* amorphous La$_{0.5}$Zr$_{0.4}$Hf$_{0.1}$O$_{1.75}$: r²SCAN+rVV10 (remark: a learned potential made the glass) density 6.265 g/cm3, modulus of elasticity 105 GPa, average cation CN 6.61, average distance between bonded atoms 2.315 Å, formation energy E$_f$ -3.73 eV/atom
* amorphous Hf67Si27Ti6 oxide: r²SCAN+rVV10 (remark: a learned potential made the glass) density 7.037 g/cm3, modulus of elasticity 116 GPa, average cation CN 5.57, average distance between bonded atoms 1.995 Å, formation energy E$_f$ -3.46 eV/atom
* amorphous Ge$_{0.3}$Sb$_{0.21}$Se$_{0.26}$S$_{0.23}$: r²SCAN+rVV10 (remark: a learned potential made the glass) density 4.544 g/cm3, modulus of elasticity 26.7 GPa, mean coordination number ⟨r⟩ 2.84, average distance between bonded atoms 2.497 Å, formation energy E$_f$ -0.127 eV/atom
* amorphous Ge$_{0.22}$Se$_{0.72}$S$_{0.06}$: r²SCAN+rVV10 (remark: a learned potential made the glass) density 4.025 g/cm3, modulus of elasticity 12.3 GPa, mean coordination number ⟨r⟩ 2.44, average distance between bonded atoms 2.359 Å, formation energy E$_f$ -0.123 eV/atom
* amorphous Si$_{0.5}$Ge$_{0.25}$Zn$_{0.25}$O$_{1.75}$: r²SCAN+rVV10 (remark: a learned potential made the glass) density 3.194 g/cm3, modulus of elasticity 56.2 GPa, average cation CN 3.99, average distance between bonded atoms 1.740 Å, formation energy E$_f$ -2.35 eV/atom
* amorphous Al41Sr32Si27 oxide: r²SCAN+rVV10 (remark: a learned potential made the glass) density 3.333 g/cm3, modulus of elasticity 79.3 GPa, average cation CN 5.01, average distance between bonded atoms 2.108 Å, formation energy E$_f$ -3.22 eV/atom
* amorphous Al$_{0.55}$Sr$_{0.31}$Si$_{0.14}$O$_{1.42}$: a learned potential density 3.326 g/cm3, atomic number density ρ$_0$ 70.53 atoms/nm³, average cation coordination 4.983
* amorphous Ge24As16Se30Te30: r²SCAN+rVV10 (remark: a learned potential made the glass) density 4.879 g/cm3, modulus of elasticity 20.2 GPa, mean coordination number ⟨r⟩ 2.65, average distance between bonded atoms 2.519 Å, formation energy E$_f$ -0.0350 eV/atom
* amorphous Nb$_{0.5}$Te$_{0.5}$O$_{2.25}$: r²SCAN+rVV10 (remark: a learned potential made the glass) density 4.881 g/cm3, modulus of elasticity 53.5 GPa, average cation CN 4.79, average distance between bonded atoms 1.955 Å, formation energy E$_f$ -2.04 eV/atom
* amorphous B45Al32Y23 oxide: r²SCAN+rVV10 (remark: a learned potential made the glass) density 3.288 g/cm3, modulus of elasticity 86.8 GPa, average cation CN 4.44, average distance between bonded atoms 1.867 Å, formation energy E$_f$ -3.08 eV/atom
* amorphous Hf78Y22 oxynitride with 33% N: r²SCAN+rVV10 (remark: a learned potential made the glass) density 8.862 g/cm3, modulus of elasticity 154 GPa, average cation CN 6.07, average distance between bonded atoms 2.178 Å, formation energy E$_f$ -3.06 eV/atom
* amorphous Ni$_{0.67}$Ta$_{0.23}$Co$_{0.05}$W$_{0.05}$: r2SCAN (remark: a learned potential made the glass) density 12.39 g/cm3, mean coordination number ⟨r⟩ 12.2, average distance between bonded atoms 2.595 Å, formation energy E$_f$ -0.0913 eV/atom
* amorphous Y66Zr18Si9Hf7 oxide: r²SCAN+rVV10 (remark: a learned potential made the glass) density 5.300 g/cm3, modulus of elasticity 116 GPa, average cation CN 6.19, average distance between bonded atoms 2.217 Å, formation energy E$_f$ -3.73 eV/atom
* amorphous Nb$_{0.35}$Al$_{0.07}$Te$_{0.58}$O$_{2.14}$: r²SCAN+rVV10 (remark: a learned potential made the glass) density 4.966 g/cm3, modulus of elasticity 53.1 GPa, average cation CN 4.66, average distance between bonded atoms 1.950 Å, formation energy E$_f$ -1.90 eV/atom
* amorphous zirconium hafnium aluminum oxynitride (Hf/(Zr+Hf+Al) = 0.24, Al/(Zr+Hf+Al) = 0.07, N/(N+O) = 0.5): r²SCAN+rVV10 (remark: a learned potential made the glass) density 6.560 g/cm3, modulus of elasticity 164 GPa, average cation CN 5.86, average distance between bonded atoms 2.146 Å, formation energy E$_f$ -2.62 eV/atom
* amorphous Zr58W28Ni14: r2SCAN (remark: a learned potential made the glass) density 9.659 g/cm3, mean coordination number ⟨r⟩ 12.5, average distance between bonded atoms 3.035 Å, formation energy E$_f$ 0.0839 eV/atom
* amorphous Si$_{0.58}$Al$_{0.3}$La$_{0.12}$O$_{1.79}$: r²SCAN+rVV10 (remark: a learned potential made the glass) density 2.995 g/cm3, modulus of elasticity 76.2 GPa, average cation CN 4.44, average distance between bonded atoms 1.843 Å, formation energy E$_f$ -3.13 eV/atom
* amorphous As$_{0.27}$Se$_{0.73}$: a learned potential density 4.211 g/cm3, atomic number density ρ$_0$ 32.57 atoms/nm³, average coordination 2.272
* amorphous Ge$_{0.3}$Te$_{0.53}$Se$_{0.17}$: r²SCAN+rVV10 (remark: a learned potential made the glass) density 5.129 g/cm3, modulus of elasticity 19.3 GPa, mean coordination number ⟨r⟩ 2.66, average distance between bonded atoms 2.598 Å, formation energy E$_f$ -0.000605 eV/atom
* amorphous In$_{0.65}$Ge$_{0.22}$Hf$_{0.13}$O$_{1.68}$: r²SCAN+rVV10 (remark: a learned potential made the glass) density 6.684 g/cm3, modulus of elasticity 103 GPa, average cation CN 5.45, average distance between bonded atoms 2.083 Å, formation energy E$_f$ -2.05 eV/atom
* amorphous Ta₂₀.₂Al₈.₈Ba₃.₆O₆₇.₄: r²SCAN+rVV10 (remark: a learned potential made the glass) density 6.483 g/cm3, modulus of elasticity 85.5 GPa, average cation CN 5.61, average distance between bonded atoms 2.075 Å, formation energy E$_f$ -3.12 eV/atom
* amorphous silicon zirconium yttrium oxynitride (Zr/(Si+Zr+Y) = 0.24, Y/(Si+Zr+Y) = 0.05, N/(N+O) = 0.63): r²SCAN+rVV10 (remark: a learned potential made the glass) density 3.674 g/cm3, modulus of elasticity 158 GPa, average cation CN 4.54, average distance between bonded atoms 1.900 Å, formation energy E$_f$ -1.90 eV/atom
* amorphous aluminum magnesium hafnium oxynitride (Mg/(Al+Mg+Hf) = 0.15, Hf/(Al+Mg+Hf) = 0.07, N/(N+O) = 0.28): r²SCAN+rVV10 (remark: a learned potential made the glass) density 3.659 g/cm3, modulus of elasticity 162 GPa, average cation CN 4.42, average distance between bonded atoms 1.890 Å, formation energy E$_f$ -2.64 eV/atom
* amorphous As$_{0.43}$Se$_{0.57}$: r²SCAN+rVV10 (remark: a learned potential made the glass) density 4.436 g/cm3, modulus of elasticity 15.4 GPa, mean coordination number ⟨r⟩ 2.43, average distance between bonded atoms 2.430 Å, formation energy E$_f$ -0.0301 eV/atom